DFT results

When CrAs2 (Cmc21) is calculated with r²SCAN, the V/N is 15.3 Å³ per atom.